Formula, Space group, System, Functional, Remark, Result
zinc-blende CdTe, F-43m, As on Te's site, HSE, -, "nearest-neighbour As–Cd distance, charge state 0 2.61 angstrom; displacement of As from the lattice site in charge state 0 0.02 angstrom"
β-Ga2O3, -, "zirconium-on-gallium substitution adjacent to a calcium-on-gallium substitution, charge +1, spin 1/2, on the Ga site with 6 O at a mean 2.00 Å and the Ga site with 6 O at a mean 2.00 Å, about C1 symmetry, nucleus: Ga with 6 O at 1.94 to 2.08 Å, 4.35 Å from the atom with the most spin", DD-PBE0 on HSE06 geometries, the isotropic part lacks core polarization, Fermi contact term for ⁶⁹Ga -8.52 MHz; ⁶⁹Ga anisotropic hyperfine parameter b (A∥ = a + 2b) 0.75 MHz
clean β-Si3N4(0001) surface, -, "F atom (in C2F3; bonded to C; F-C 1.37 Å; one of 2 alike) of reacted hexafluorobutadiene (split into C2F3 (on N and Si), C2F2 (on N and Si) and F (on Si)), surface coverage 0.67 nm⁻²", r2SCAN+rVV10, "the surface is metastable, as it has a lower form; other products may be lower", "height along the surface normal, measured from the adsorbate-free slab's topmost heavy atom 2.2 angstrom"
"Cl-doped GaN (P63mc, 1.39% of N sites substituted, 6.1×10²⁰ cm⁻³)", -, "periodic neutral impurities, r2SCAN lattice of the undoped host", r²SCAN, the same calculation in HSE06 missed its lab check, "SOC-induced change in the optical effective mass (undoped host, rigid-band approximation, same electron concentration) 0.0 %"
the aqueous cleavage of the Si-O bond of SiF3-OSiH3 (a cluster model of SiO2) by F⁻, -, "6 further explicit waters, etchant at 1 mol/L, associative path", r2SCAN-D4/SMD//B3LYP-D4, "this method missed its lab check; in ωB97M-V/SMD it lies below a neighboring minimum, so is no barrier from that side", free energy of the H-transfer transition state TS3 relative to the isolated reactants at 25 °C -30.9 kJ mol⁻¹; TS4 Gibbs energy ΔG referenced to the separate reactants at 25 °C (transfer of hydrogen) -28.2 kJ mol⁻¹
m-ZrO2 (space group P21/c) with substitutional Y at 12.5% and Ge at 6.25% of cation sites plus charge-compensating vacancies at 3.12% of O sites, -, "relaxed lattice parameters and positions (zero stress), one Zr26Y4Ge2O62 SQS, no configurational averaging", HSE06 on r2SCAN+rVV10 geometries, not checked against measurements; the polar phase is strongly distorted, "HOMO energy relative to the polar Pca2_1 phase, anion-aligned -0.07 eV; E_CBM − E_CBM(polar Pca21 phase), aligned at the anions -0.37 eV"
a Si dangling bond (backed by two Ge and one Si) near the interface of HfO2/SiO2 on Si0.75Ge0.25(001) strained to Si, -, "0.6 Å into the Si0.75Ge0.25 from interface 4, the lower (001) face of Si0.75Ge0.25 against SiO2, total charge +1, reaction: Si-H → H in one of that atom's back bonds", HSE06 + transition-state theory with a kT/h prefactor, "one path at one site in one model; a carrier stays in the bands, so the reacting atoms have another charge; this method missed its lab check", "common logarithm of the forward rate coefficient in s⁻¹, with zero-point correction, at 125 °C -6.1; common logarithm of the forward rate coefficient in s⁻¹, with zero-point correction, at 400 °C 1.9; log10(k_rev/s⁻¹) with zero-point energy correction at 125 °C 10.2; log10(k_rev/s⁻¹) with zero-point energy correction at 400 °C 11.5"
gas-phase dissociation TiCl3(dmp)⁺ → TiCl2(dmp)⁺ + Cl, -, dmp: 3-dimethylaminopropyl, ωB97M-V//ωB97X-D3(BJ), not checked against measurements; the ion is at best metastable, reaction energy for dissociation at 0 K 1.97 eV
rhombohedral Sb2Te3, R-3m, niobium-on-antimony substitution, HSE, -, "nearest-neighbour Nb–Te distance, charge state +2 2.79 angstrom; displacement of Nb from the lattice site in charge state +2 0.22 angstrom; nearest-neighbour Nb–Te distance, charge state +1 2.82 angstrom; displacement of Nb from the lattice site in charge state +1 0.20 angstrom; nearest-neighbour Nb–Te distance, charge state 0 2.84 angstrom; displacement of Nb from the lattice site in charge state 0 0.19 angstrom"
amorphous In2O3, -, "In atom (bonded to 5 O; to 4 O without the defect; 3.61 Å from the defect) at interstitial H (charge -1; as a hydroxyl; nearest metals In at 2.6 Å, In at 2.7 Å, In at 2.8 Å, In at 3.5 Å and In at 3.6 Å)", LAK on r2SCAN geometries, "such values missed their lab check, which had only other elements; a learned potential made the glass; the structure isn't a minimum in HSE06; it may ionize in a larger cell; metals trap two of the electrons, and in HSE06 such forms are almost never as stable as charge +1; includes a lasting rearrangement of the glass", C_Q(¹¹⁵In) -200 MHz
gas-phase dissociation PH(NEtMe)2 → PH(NEtMe) + NEtMe, -, -, B2GP-PLYP-D3(BJ)//ωB97X-D3(BJ), not checked against measurements, BDE(0 K) 2.79 eV
unmodified NiAl (110) surface, -, "ordered monolayer of the alkyne C20H38 (R-C≡CH → RCC* + ½ H2, R = octadecyl), surface density 4.33 molecules per nm², 1 in each cell", rev-vdW-DF2, not checked against measurements, "per-molecule reaction energy ΔE_r (from the uncoated surface and gaseous reactant, ΔE_r < 0 favorable) -2.74 eV; energy change per unit area on reaction of the gas with the uncoated surface (negative if energy is released) -11.8 eV/nm²; φ (uncoated substrate) 4.97 eV"
amorphous In-Ga-Zn oxide (In:Ga:Zn = 5:1:6), -, "O atom (bonded to 1 In and 3 Zn; 3.55 Å from the defect) at an O vacancy (charge 0; the missing O was bonded to 3 In and 1 Zn; nearest metals Zn at 1.6 Å, In at 2.1 Å, In at 2.3 Å, In at 2.8 Å and In at 2.9 Å)", r²SCAN, such values missed their lab check; a learned potential made the glass, ¹⁷O quadrupole coupling C_Q (eQV_zz/h) -1.73 MHz; electric-field-gradient (EFG) asymmetry η 0.74
the reaction Si3H8* → SiH3SiH2SiH2* + H* on Co/Si-terminated CoSi(100) precovered with 1.9 (Cp) per nm², -, 1.56 nm² cell, harmonic transition-state theory on RPBE//rev-vdW-DF2, an adsorbate has partly split, "log10 of the reverse rate constant in s⁻¹ at 300 °C, per site at unit coverages 7.1"
Al3 Ni2, P-3m1, "unsupported 0.76-nm-thick nanosheet with (10-10) faces, made, conduction along [0001] at 300 K, 7 layers of atoms, each face ending in aluminum", RPBE on rescaled r2SCAN geometries, not checked against measurements, width-normalised Sharvin conductance G_Sh/W 3.31 G₀/nm; Sharvin conductance per unit area 0.331 ×10¹⁵ S/m²; conductance per unit cross section relative to bulk in the ballistic limit 0.736; CRTA conductivity divided by the bulk value at identical τ 0.598
amorphous gallium-zinc oxide (1:1 Ga:Zn), -, nearest metal to an H on metal at an O vacancy holding one H (charge +1), LAK on r2SCAN geometries, such values missed their lab check; a learned potential made the glass; some sites include a lasting rearrangement of the glass, "zinc-67 quadrupolar coupling magnitude C_Q averaged across 10 sites where the atom is zinc 22.2 MHz; min abs(C_Q) of ⁶⁷Zn over 10 sites where the atom is Zn 8.2 MHz; maximum absolute nuclear quadrupole coupling constant C_Q of zinc-67 among 10 sites where that atom is zinc 51.1 MHz; ⁶⁷Zn NQCC (C_Q) magnitude scatter (1σ, N = 10 Zn sites) 11.4 MHz"